Computed values

When TlCo$_2$Tb$_2$ (Cmmm, no. 65) is calculated with r2SCAN+DMFT at 600 K with a fixed double counting (remark: 4f levels left out), the visible light transmittance of a 10 nm metal film (DMFT) is 25 %, the paramagnetic gap from the DMFT optics calculation is 0.0 eV, the conductivity spectral weight from 0 to 0.5 eV in DMFT, normalised to its band-theory value is 103 %, the optical absorption coefficient α at λ = 5000 nm (DMFT) is 31.2 per μm, the DMFT reflectance at 5000 nm is 86 % and the solar-weighted absorptance of a smooth, flat surface from dynamical mean-field theory is 39.4 %. When ZnLu$_2$Se$_4$ (Fd$\bar{3}$m, no. 227) is calculated with r²SCAN, the κ$_L$ along a at room temperature (BTE, r2SCAN) is 4.19 W/(m K), the BTE-calculated b-direction phonon thermal conductivity κ$_{ph}$ at room temperature in r2SCAN is 4.19 W/(m K), the lattice thermal conductivity along the c axis at room temperature (BTE, r2SCAN) is 4.19 W/(m K), the phonon MFP at 50% of cumulative κ$_L$ at room temperature from the Boltzmann transport equation with r2SCAN is 114.4 nm, the mean κ$_{lat}$ at room temperature with no phonon–isotope scattering (r2SCAN phonon BTE) is 4.23 W/(m K) and the four-phonon scattering rate of heat-carrying phonons normalized to their total rate at room temperature (Boltzmann equation, r2SCAN functional) is 7.7 %. When BaBS$_3$ (P2$_1$/c, no. 14) is calculated with r2SCAN, from the elastic constants, the v$_L$ (polycrystal) is 3.36 km/s, the polycrystalline transverse sound velocity is 1.64 km/s and the elastic Debye temperature is 170 K. When a Ru$_6$Zr$_5$Mg(121) slab (Immm, no. 71) is calculated with r²SCAN, the E$_{surf}$ is 2.47 J/m². We ran G0W0 with spin-orbit coupling on β-NaFeO2-type lithium indium diselenide and found that its computed E$_g$ is 3.05 eV. Experimentally, it has a band gap of 2.86 eV (orthorhombic, direct). We ran Ziman's formula (on r2SCAN's electron-phonon coupling, with PBEsol's spin-orbit correction) on NiTh$_2$Si$_3$ (P$\bar{6}$m2, no. 187) and found that its relative increase in electron-phonon resistivity with temperature at room temperature in r²SCAN (spin-orbit correction included, if any) is 0.392 % per K. We ran r2SCAN+rVV10 on NbTiBiO$_6$ (Pna2$_1$, no. 33) and found that its K$_0$ is 156 GPa. We ran r2SCAN+U on V$_4$NiCuO$_{12}$ (C2, no. 5) and found that its average volume per atom is 13.1 Å3/atom. When SrBiO3 (R3) is calculated with r2SCAN, without spin-orbit coupling, over all directions, the electron effective mass is 3.69 m₀. When Zr$_5$ScN$_6$ (C2/m, no. 12) is calculated with r²SCAN, the average volume per atom is 11.9 Å3/atom. We ran r²SCAN on an ordered CuTe$_{0.5}$S$_{0.5}$(103) slab (P$\bar{4}$m2, no. 115) and found that its E$_{surf}$ is 0.40 J/m². We ran r²SCAN on Ti5Ge2C3 (R-3m) (spin-orbit: if heavy) and found that its r2SCAN resistivity of a square wire of width 8 nm at room temperature, including any spin-orbit correction is 26.1 uOhm cm.